{"formula": "monoclinic LaY3Hf2Zr2O14", "sg": "C2/m", "xc": "LAK", "remark": "doubtful: it includes the strain energy of another functional's geometry", "mixing enthalpy with respect to R-3m LaY3Hf4O14 and R-3m LaY3Zr4O14 [meV/atom]": -0.081}